DFT results

A Zn atom (bonded to 4 O; 3.26 Å from the defect) at an O vacancy (charge 0; the missing O was bonded to 2 Ga and 1 Zn; nearest metals Ga at 1.5 Å, Ga at 1.6 Å, Zn at 2.3 Å, Zn at 3.3 Å and Ga at 3.6 Å) in amorphous GaZnO_x (Ga/Zn = 1/1) was studied in LAK on r2SCAN geometries (remark: such values missed their lab check; a learned potential made the glass), where its quadrupole coupling C_Q of ⁶⁷Zn equals 18.3 MHz. Within PBEsol, the band of the Hf-Cl stretch of Cl bonded to Hf (mixed with the Hf-O stretch of OH bonded to Hf and Sn; one mode per cell) at the reacting site after the step Sn-O-H* + HfCl4 → Sn-O-HfCl3* + HCl (earlier: SnCl4 binds at O-H and loses Cl as HCl, then H2O replaces the grafted group's Cl with OH, releasing HCl (three times)) on low-cristobalite SiO2(101) (single-silanol coverage: 4.9 nm⁻²) (1.6 nm² cell) (remark: the product may have lower forms) is found to have a mean length of the stretching bonds of 2.312 Å. a freestanding (100)-oriented ZrO2 thin film 6 cation layers thick, cut from the ferroelectric orthorhombic Pca2_1 phase (polar axis c, 1×2 cell, bare, doped with 2 Dy for Zr and 1 O vacancy per 51 Å² cell, dopants in the middle layers) was studied in LDA on r2SCAN+rVV10 geometries (remark: not checked against measurements; the doped film is only metastable; includes a rearrangement of a face), where its solution energy (taking up bixbyite Dy2O3 and giving off monoclinic ZrO2) equals 0.448 eV per Dy and its magnitude of the change on doping in the vacuum-level step equals 0.28 eV. Within RPBE ΔSCF on r2SCAN+rVV10 geometries, an Al atom (in C2H6Al; bonded to 2 C, and to 2 Au of the surface) of the adsorbed product of the step AlMe3 → AlMe2* + Me* on bare Au(111) (coverage 0.86 per nm²) (remark: not checked against measurements; the real surface's full reconstruction is left out; the product may have lower forms) is found to have a core-level Al 2p3/2 binding-energy shift (relative to Al bonded to 3 C in gaseous AlMe3, after adding the adsorbate-free surface's work function) of -1.85 eV.